We ran r²SCAN on In2 Na1 Ni2 in C2/m and found that its enthalpy of formation is -0.01 eV per atom.
When MgCd2Zn2O5 in C222 is calculated with GGA-PBEsol, the electron effective mass m* is 0.12 m0.
We ran r²SCAN on C1 O5 Pu1 Rb1 in P6_3/mmc (remark: doubtful) and found that its B0 is 35 GPa.
We ran r²SCAN on Ga1 Se1 in I4/mmm and found that its density of electronic states g(E) within roughly 0.2 eV on either side of the Fermi level is 0.089 states/eV per atom.
When Pb6 Si1 Sn1 in Amm2 is calculated with PET-OMAD-S (machine-learned potential), the G_VRH is 7.18 GPa, the E_VRH is 20.22 GPa, the ν (Hill average) is 0.408, the aggregate compressional wave velocity VP is 2.123 km/s, the aggregate shear-wave velocity VS is 0.835 km/s and the Debye temperature from elastic wave velocities is 92.76 K.
We ran HSE06+D3(BJ) on Bi1 Sb5 Te9 in P3m1 (at the lattice parameters of InSb5Te9) and found that its calculated direct gap Eg,dir is 0.411 eV.
When YCr2AlO6 in R3 is calculated with MACE-MPA-0+D3(BJ) (machine-learned potential), the B0 is 198 GPa.
When Mg3 P4 Zn3 in P-43m is calculated with r²SCAN, the electron effective mass m* is 0.50 m0.